Computed values

Calculations on cubic RuFeCoGa (F-43m) with r²SCAN+rVV10 yield a total magnetic moment per atom of 1.19 μ_B/atom. Calculations on hexagonal RbTiBr3 (P63/mmc) (-2.4% (11-20) biaxial strain, out-of-plane dimension fixed) with DFT-HSE06 (remark: doubtful: the k-mesh, or the interpolation on it, may be too coarse) yield a total magnetic moment per atom of 0.20 μ_B/atom. Calculations on MnNiZn6 (I4/mmm) with r²SCAN+rVV10 yield a total magnetic moment per atom of 0.00 μ_B/atom. Calculations on VNi2S6 (C2/m) with DFT-HSE06 yield a total magnetic moment per atom of 0.11 μ_B/atom. With DFT-r2SCAN, we obtain for trigonal Ti3MoCo2 (P-3m1) (lattice fixed to that of Ti3MoRh2) (remark: doubtful) a total magnetic moment per atom of 0.09 μ_B/atom. With r²SCAN+SOC, we obtain for Mn2Hf2CSi2 (I4/mmm) (spins alternating (001) planes) a total magnetic moment per atom of 0.00 μ_B/atom. Calculations on Fe5Co2Ni (Cmm2) with DFT-r2SCAN yield a total magnetic moment per atom of 2.21 μ_B/atom. With DFT-PBEsol, we obtain for monoclinic ScBi3Ru2O9 (C2/m) (20 GPa) a total magnetic moment per atom of 0.00 μ_B/atom.